Calculated properties

At the ωB97X-D3(BJ) level, gaseous IrClBr2⁺ (quartet, cation of: dibromochloroiridium) (remark: a ground state's spin is unsure) shows a harmonic wavenumber (mode 1 of 6 in ascending order) of 61 cm-1, a harmonic wavenumber (mode 2 of 6 in ascending order) of 85 cm-1, a harmonic wavenumber (mode 3 of 6 in ascending order) of 93 cm-1, a harmonic wavenumber (mode 4 of 6 in ascending order) of 316 cm-1, a harmonic wavenumber (mode 5 of 6 in ascending order) of 339 cm-1 and a harmonic wavenumber (mode 6 of 6 in ascending order) of 462 cm-1.
At the DFT-HSE06 level, a regular Si-O bond near the interface of Si4O5N2 on Si(001) (0.7 Å into the Si from interface 1, total charge 0, reaction: Si-O + H2 → Si-H + H-O) (remark: one path at one site in one model; not checked against measurements) shows an energy of the initial state relative to the neutral site alone and H2 in the gas of 0.55 eV, an energy of the transition state relative to the neutral site alone and H2 in the gas of 1.72 eV and an energy of the final state relative to the neutral site alone and H2 in the gas of 0.35 eV.
According to scalar-relativistic r2SCAN, a neutral Be atom interacting with a neutral B atom in vacuum (lowest-lying state found, classical elastic scattering, repulsive part of the interaction, vs. relative kinetic energy) (remark: not checked against measurements) has a momentum-transfer cross section (at 100 eV) of 0.886 Å², a momentum-transfer cross section (at 300 eV) of 0.363 Å², a momentum-transfer cross section (at 1000 eV) of 0.114 Å² and a momentum-transfer cross section (at 3000 eV) of 0.0299 Å².
At the ωB97M-V/SMD//B3LYP-D4 level, the aqueous cleavage of the Si-H bond of SiH-H on an edge of a ten-atom cage cut from silicon and capped with H, as on a (100) face (a cluster model of silicon) by OH⁻ (3 further explicit waters, etchant at 1 mol/L, associative path) (remark: this method missed its lab check) shows an electronic energy of the reactant complex relative to the separated reactants of -24.0 kJ/mol, an electronic energy of the first transition state relative to the separated reactants (Si-O forms) of -19.8 kJ/mol, an electronic energy of the first intermediate relative to the separated reactants (adduct) of -47.1 kJ/mol, an electronic energy of the second transition state relative to the separated reactants (Si-H breaks) of 0.4 kJ/mol, an electronic energy of the second intermediate relative to the separated reactants (with the bond broken and a new group on the center) of -3.3 kJ/mol and an electronic energy of the third transition state relative to the separated reactants (H transfer) of 0.1 kJ/mol.